First-principles data

- wurtzite zinc oxide, Ag-on-Zn substitution adjacent to a Mg-on-Zn substitution (Ag_Zn–Mg_Zn), charge +1, spin 1, about C1 symmetry, nucleus: Mg with 4 O at 1.93 to 1.96 Å, part of the defect, 3.35 Å from the atom with the most spin: r2SCAN on HSE06 geometries CQ(²⁵Mg) -2.76 MHz, ∫(ρ↑ − ρ↓) dV over the atom's Voronoi cell -0.002 electrons
- magnesium oxide (MgO) (space group Fm-3m, #225), Ni-on-Mg substitution (Ni_Mg), charge +1, spin 1/2, about D4h symmetry, nucleus: Mg with 6 O at 2.08 to 2.11 Å, 4.23 Å from the atom with the most spin, mean of 2 alike: PBEsol on HSE06 geometries CQ(²⁵Mg) 0.41 MHz, ∫(ρ↑ − ρ↓) dV over the atom's Voronoi cell 0.008 electrons
- baddeleyite-type hafnia, Mg-on-Hf substitution adjacent to a Ta-on-Hf substitution (Mg_Hf–Ta_Hf), charge -2, spin 1/2, about C1 symmetry, nucleus: Mg with 6 O at 2.04 to 2.26 Å, part of the defect, 3.15 Å from the atom with the most spin: PBEsol on HSE06 geometries CQ(²⁵Mg) 3.06 MHz, ∫(ρ↑ − ρ↓) dV over the atom's Voronoi cell 0.001 electrons
- zinc-blende boron nitride, C-on-N substitution adjacent to a Mg-on-B substitution (C_N–Mg_B), charge -1, spin 1/2, about C3v symmetry, nucleus: Mg with 3 N at 1.83 Å and 1 C at 1.88 Å, part of the defect, 1.88 Å from the atom with the most spin: HSE06 CQ(²⁵Mg) 12.5 MHz, η_EFG 0.00, ∫(ρ↑ − ρ↓) dV over the atom's Voronoi cell 0.092 electrons, Ns↑ − Ns↓ in the atom's PAW sphere 0.016 electrons, p-orbital spin population in the atom's PAW sphere 0.038 electrons, integrated d spin density inside the atomic PAW sphere 0.015 electrons
- bixbyite indium(III) oxide, Mg-on-In substitution adjacent to a N-on-O substitution (Mg_In–N_O), charge +2, spin 1, on the In site with 6 O at a mean 2.19 Å, about C1 symmetry, nucleus: Mg with 5 O at 1.99 to 2.16 Å and 1 N at 2.33 Å, part of the defect, 2.33 Å from the atom with the most spin: r2SCAN on HSE06 geometries CQ(²⁵Mg) 18.4 MHz, ∫(ρ↑ − ρ↓) dV over the atom's Voronoi cell 0.007 electrons
- anatase titanium dioxide (space group I41/amd, #141), Mg-on-Ti substitution adjacent to interstitial H (Mg_Ti–H_i), charge 0, spin 1/2, about Cs symmetry, nucleus: Mg with 6 O at 2.04 to 2.18 Å, part of the defect, 2.18 Å from the atom with the most spin: PBEsol on HSE06 geometries (remark: this charge is never the stable one) CQ(²⁵Mg) 3.68 MHz, ∫(ρ↑ − ρ↓) dV over the atom's Voronoi cell -0.001 electrons
- α-Al2O3 (space group R-3c), Hf on Al's site next to Mg on Al's site, charge -1, spin 1/2, about C3 symmetry, nucleus: Mg with 6 O at 1.96 to 2.13 Å, part of the defect, 2.78 Å from the atom with the most spin: HSE06 CQ(²⁵Mg) 4.14 MHz, η_EFG 0.00, ∫(ρ↑ − ρ↓) dV over the atom's Voronoi cell 0.014 electrons, p-orbital spin population in the atom's PAW sphere 0.001 electrons, integrated d spin density inside the atomic PAW sphere 0.002 electrons
- wurtzite aluminum nitride, Mg-on-Al substitution adjacent to a N-site vacancy (Mg_Al–V_N), charge -1, spin 1/2, about Cs symmetry, nucleus: Mg with 3 N at 2.03 to 2.07 Å, part of the defect, 3.0 Å from the atom with the most spin: HSE06 CQ(²⁵Mg) 10.1 MHz, η_EFG 0.25, ∫(ρ↑ − ρ↓) dV over the atom's Voronoi cell 0.060 electrons, p-orbital spin population in the atom's PAW sphere 0.002 electrons, integrated d spin density inside the atomic PAW sphere 0.004 electrons